Calculated properties

Er(IO3)3 (No. 14) by r2SCAN meta-GGA → bulk elastic modulus 22 GPa
UFeSi (No. 62) by r2SCAN meta-GGA → average net Bader charge per U atom 1.08 e, average net Bader charge per Fe atom -0.30 e, average net Bader charge per Si atom -0.78 e